DFT results

Cs3MgCd2Cl9 (P-3m1) / r2SCAN+rVV10 shifted to the HSE06 gap / absorption threshold for vertical transitions at α = 1 μm⁻¹: 4.30 eV / theoretical onset energy in excess of the band gap Eg: 0.30 eV / absorption threshold for vertical transitions at α = 10 μm⁻¹: 6.53 eV / α_direct at λ = 589 nm: 0.00 per μm / ideal solar cell efficiency for a 0.5 μm thick absorber with direct absorption only: 0.0 %
Na4(BrO3)(ClO3)3 (R3) / r2SCAN shifted to the HSE06 gap / absorption threshold for vertical transitions at α = 1 μm⁻¹: 6.80 eV / theoretical onset energy in excess of the band gap Eg: 0.00 eV / absorption threshold for vertical transitions at α = 10 μm⁻¹: 6.80 eV / α_direct at λ = 589 nm: 0.00 per μm / ideal solar cell efficiency for a 0.5 μm thick absorber with direct absorption only: 0.0 %
monoclinic Rb2MgBe2Se4 (C2/m) / r2SCAN shifted to the HSE06 gap / absorption threshold for vertical transitions at α = 1 μm⁻¹: 3.74 eV / theoretical onset energy in excess of the band gap Eg: 0.22 eV / absorption threshold for vertical transitions at α = 10 μm⁻¹: 4.65 eV / α_direct at λ = 589 nm: 0.00 per μm / ideal solar cell efficiency for a 0.5 μm thick absorber with direct absorption only: 0.5 %
monoclinic TbHoCl6 (C2) / r2SCAN+rVV10 shifted to the HSE06 gap (remark: 4f levels left out) / absorption threshold for vertical transitions at α = 1 μm⁻¹: 6.31 eV / theoretical onset energy in excess of the band gap Eg: 0.36 eV / absorption threshold for vertical transitions at α = 10 μm⁻¹: 6.51 eV / α_direct at λ = 589 nm: 0.00 per μm / ideal solar cell efficiency for a 0.5 μm thick absorber with direct absorption only: 0.0 %